DFT results

## SiO2 (C222_1), [100], [010] shear strain component = +2.4%
optB88-vdW results
strain energy: 0.282 meV/atom
shear stress component: 0.433 GPa

## Hf2TaSe4Te2 (P3m1), +0.5% axial strain in the [1-100] direction
r2SCAN+D3(BJ) results
remark: without LO-TO splitting
ω_max(Γ): 232 cm-1